r2SCAN gives GaSb covered by amorphous Si$_{0.8}$Ta$_{0.2}$O$_{1.53}$N$_{0.38}$ (remark: a learned potential made the glass; this method failed its lab check) a mass density of the insulator of 3.555 g/cm3 and an insulator ε$_{∞}$ of 2.798.
r2SCAN predicts that 4H-SiC covered by amorphous B$_{0.8}$Sn$_{0.2}$O$_{1.6}$ (remark: a learned potential made the glass) has a mass density of the insulator of 2.708 g/cm3 and an insulator ε$_{∞}$ of 2.377.
r2SCAN gives GaN covered by amorphous La$_{0.9}$Lu$_{0.1}$O$_{1.5}$ (remark: a learned potential made the glass) a mass density of the insulator of 6.270 g/cm3 and an insulator ε$_{∞}$ of 4.100.
r2SCAN gives GaP covered by amorphous B$_{2}$Hf$_{2}$O$_{7}$ (remark: a learned potential made the glass; this method failed its lab check) a mass density of the insulator of 5.603 g/cm3 and an insulator ε$_{∞}$ of 3.046.
r2SCAN gives GaN covered by amorphous Y$_{0.7}$Mg$_{0.3}$O$_{1.35}$ (remark: a learned potential made the glass) a mass density of the insulator of 4.523 g/cm3 and an insulator ε$_{∞}$ of 3.577.
r2SCAN predicts that GaN covered by amorphous Ge$_{0.9}$La$_{0.1}$O$_{1.42}$N$_{0.35}$ (remark: a learned potential made the glass) has a mass density of the insulator of 4.255 g/cm3 and an insulator ε$_{∞}$ of 3.203.
r2SCAN predicts that amorphous Ho0.9Zr0.1O1.55 on 4H-SiC (remark: a learned potential made the glass) has a mass density of the insulator of 8.057 g/cm3 and an insulator ε$_{∞}$ of 3.811.
r2SCAN gives GaN covered by amorphous Si$_{0.8}$B$_{0.2}$O$_{0.76}$N$_{0.76}$ (remark: a learned potential made the glass) a mass density of the insulator of 2.356 g/cm3 and an insulator ε$_{∞}$ of 2.788.